DFT results

According to N12, the v_{Se} (q = 0) defect (site 2 of 3) in In₄Se₃S (P-3m1) (supercell size: 48 atoms, reference: pure elements) (remark: doubtful: it includes the strain energy of another functional's geometry) has a formation energy of 2.13 eV.
At the r²SCAN level, the v_{Ti} (q = 0) defect (next to 4 Cu and 4 Ru) in Ti₃RuCu₂ (P4/mmm) (supercell size: 24 atoms, reference: pure elements) shows a formation energy of 2.52 eV.
According to N12, the v_{Sn} (q = 0) defect (site 3 of 4) in SiSn (P3m1) (supercell size: 32 atoms, chemical potential limit: Sn-rich) (remark: doubtful: it includes the strain energy of another functional's geometry) has a formation energy of 2.25 eV.
At the rev-vdW-DF2 level, the v_{Te} (q = 0) defect (site 4 of 5) in Ge₂Sb₄S₃Te₅ (Cm) (supercell size: 42 atoms, reference: pure elements) (remark: doubtful: it includes the strain energy of another functional's geometry) shows a formation energy of 1.37 eV.